First-principles data

r2SCAN gives Pt migration by the interstitial mechanism in Si2N2O (space group Cmc21) (path: the lowest for long-range travel along one line, charge 0) (remark: a rival form or path lies close; not checked against measurements) a migration barrier at a hydrostatic volumetric strain of -1.5% of 0.801 eV, a migration barrier at a hydrostatic volumetric strain of +1.5% of 0.749 eV, a hopping barrier for (001) biaxial strain of -2% of 0.868 eV, a hopping barrier for (001) biaxial strain of +2% of 0.726 eV, an E_m under [100] uniaxial stress at -1% strain of 0.760 eV and an E_m under [100] uniaxial stress at +1% strain of 0.788 eV.
r2SCAN gives diffusion of silicon-site tellurium via silicon vacancies in 3C-SiC (path: the lowest for long-range travel, charge 0) (remark: depends on the cell's size; not checked against measurements) a migration barrier at a hydrostatic volumetric strain of -1.5% of 5.418 eV, a migration barrier at a hydrostatic volumetric strain of +1.5% of 4.921 eV, an E_m at -2% biaxial (001) in-plane strain, most favourable orientation of 5.312 eV, an E_m at +2% biaxial (001) in-plane strain, most favourable orientation of 4.497 eV, a diffusion barrier for the most favourable orientation under uniaxial [110] loading, strain -1% of 5.234 eV and a diffusion barrier for the most favourable orientation under uniaxial [110] loading, strain +1% of 5.109 eV.